## a-SiO2 surface at a coverage of 4.1 OH/nm², band of the umbrella of CH3 bonded to C (mixed with the wag of CH2 bonded to C and N; 2 modes per cell) at the reacting site before the step (O)2Hf(NEtMe)2* + H2O → (O)2Hf(NEtMe)(OH)* + HNEtMe (earlier: Hf(NEtMe)4 binds at O-H and loses NEtMe as HNEtMe, then the grafted group loses NEtMe as HNEtMe to another O-H), 1.5 nm² cell
rev-vdW-DF2 results
remark: such values missed their lab check in r2SCAN+rVV10; one small patch, and a learned potential made the glass
harmonic freq. (intensity-weighted avg.): 1354 cm⁻¹